formula	space group	method	result
Ca2Ir3AgGe4	#115	r²SCAN	interband ε2 (3 eV) 6.2; interband ε2 (5 eV) 6.0
Ra2BiIrO6	#225	HSE	calculated least direct gap 1.25 eV
C18H9N5	#2	r²SCAN+rVV10 shifted to the HSE06 gap	refractive index at 589 nm (along a) 1.65; refractive index at 589 nm (nearly perpendicular to the ac plane) 2.31; refractive index at 589 nm (at 12° from c) 3.90
beta-sodium metagallate	-	r²SCAN	bulk over shear modulus 2.38; longitudinal sound speed 5.70 km/s; transverse sound speed 2.96 km/s; mean sound speed 3.31 km/s; Debye temperature 418 K; minimum lattice thermal conductivity 1.2 W/(m K)